First-principles data

With DFT (r2SCAN), we obtain for Ga9Co2Y3 (Immm, orthorhombic) a volume of 17.1 Å³ per atom. Calculations on Sc8MgTi9B36 (R-3m) with DFT (r2SCAN) yield a volume of 9.2 Å³ per atom.